DFT results

When an O atom (neighbours Zn at 2.04 Å (which has 4 O), In at 2.17 Å (5 O), In at 2.22 Å (5 O), In at 2.30 Å (4 O); 2.48 Å from the defect) at an O vacancy (charge +1; the missing O was bonded to 3 In; nearest metals In at 2.1 Å, In at 2.3 Å, In at 2.4 Å, Ga at 3.6 Å and Zn at 3.7 Å) in low-density amorphous InGaZnO<sub>4</sub> (5.53 g/cm³) is calculated with r2SCAN (remark: not checked against measurements; a learned potential made the glass; this form is never the stable one in HSE06), the contact hyperfine parameter for O-17 is -96.0 MHz, the smallest-magnitude ¹⁷O A-tensor principal component is -84.0 MHz, the intermediate-magnitude principal component of the oxygen-17 hyperfine interaction is -84.0 MHz and the ¹⁷O hyperfine principal value (largest in magnitude) is -119 MHz.